ordered YAl0.5In0.5I4 (P-1) | SCAN | computed minimum vertical band gap: 1.003 eV
ordered Na0.25Li0.5K0.25I (I-42m) | DFT-PBEsol | ΔHf: -1.38 eV atom⁻¹
MnCrB2 (Amm2), on the lattice of WCrB2 | WC | computed energy gap: 0.00 eV
Co2GaBiO6 (R3) | DFT (r2SCAN) (remark: not the ground state) | magnetic moment: 0.36 μ_B/atom
BaZnO2 (P3121) | DFT (r2SCAN) | min. optical phonon freq. at Γ (imag. as negative): 75.96 1/cm | average κL at 300 K: 2.835 W/m·K | lattice thermal conductivity κ⊥ (normal to c) at 300 K: 2.677 W/m·K | c-axis phonon thermal conductivity κph at T = 300 K: 3.152 W/m·K | κl,avg (300 K, no isotope scattering): 2.844 W/m·K
Rb2KTlBr4 (P2/m) | DFT (r2SCAN) | cell volume per atom: 39.1 Å³ per atom
pyrochlore Sc2Si2O7 (Fd-3m), -1% biaxial strain in the (111) plane | hybrid DFT (HSE06) | computed minimum vertical band gap: 5.730 eV
ordered Mg0.75Cd0.25S (P-43m) | DFT (r2SCAN) | cell volume per atom: 23.3 Å³ per atom